Calculated properties

When SiO2 (phase not stated) is measured, the band gap is 8.8 eV (approximate value). PBE0@PBE gives fluorite-type silica a calculated band gap Eg of 4.37 eV.
DFT (LDA) gives tetragonal bismuth oxybromide [P4/nmm, #129] (+1.6% equibiaxial strain in (001)) a hole eff. mass (directional harmonic avg.) of 1.206 m₀.
AM05 gives Mn5Ga3 [P6_3/mcm, #193] a net magnetization of 1.74 μB per atom.
DFT (PBEsol) gives SnSi5Ge6 [Pmm2, #25] (ε_[010] = +0.75%, uniaxial) a cell volume per atom of 22.6 A^3/atom.
Experiment gives WSe2 (P63/mmc) a density of 9.32 g/cm³ and a = 3.282, c = 12.937 Å (2H). rev-vdW-DF2 predicts that 2H-tungsten diselenide has a density of 9.172 g cm⁻³, a ⟨dNN⟩ of 2.546 Å, a cell length a of 3.303 Å, a c-axis length of 13.10 Å and a mean distance d_avg of the 3 nearest atoms from the Se site of 2.546 Å.
DFT (r2SCAN) predicts that Th3B2C3 [P2/m, #10] (ε_[001] = -2%, uniaxial) has a maximum distance from Th to its first-shell neighbors of 3.035 Å and a ⟨ε⊥⟩ of 0.394 %.
DFT (PBEsol) predicts that CaMg2As2 [P-3m1, #164] has a calculated direct band gap of 1.584 eV.
DFT (PBE) predicts that Li2AgF3 [C2/m, #12] has a conduction-band effective mass of 0.70 m₀.